{"formula": "InGaZnO₄ in the amorphous phase", "case": "O atom (bonded to 1 In and 3 Zn; 2.32 Å from the defect) at an O vacancy holding one H (charge -1; as H on metal; the missing O was bonded to 1 In and 3 Zn; nearest metals In at 1.4 Å, Zn at 2.2 Å, Zn at 2.4 Å, Zn at 3.0 Å and In at 3.2 Å)", "xc": "DFT-r2SCAN", "remark": "such values missed their lab check; a learned potential made the glass; metals trap two of the electrons, and in HSE06 such forms are almost never as stable as charge +1; includes a lasting rearrangement of the glass", "quadrupole coupling C_Q of ¹⁷O [MHz]": -2.53, "field-gradient asymmetry η": 0.85}